Crystal & Space group & Functional & Electron effective mass m* [m_e] \\
\hline
half-Heusler TiPdGe & - & TASK & 1.17 \\
Pd$_{2}$P$_{4}$S$_{11}$O & No. 3 & PBEsol & 1.12 \\
CdB2GeO6 & R-3 & LDA & 0.52 \\
MgCdIn4O8 & F-43m & r2SCAN+rVV10 & 0.23 \\